F on O's site in amorphous InGaZnO4 (cooled at 3 K/ps) by DD-PBE0 (remark: a learned potential made the glass; not checked against measurements) => standard deviation over sites of the reaction energy of filling the O vacancy (from ½F2, charge 0 when empty and +1 when filled, Fermi level at the conduction band minimum) 0.41 eV, standard deviation over sites of the reaction energy of filling the O vacancy (from ½F2, charge +2 when empty and +1 when filled, Fermi level at the conduction band minimum) 0.71 eV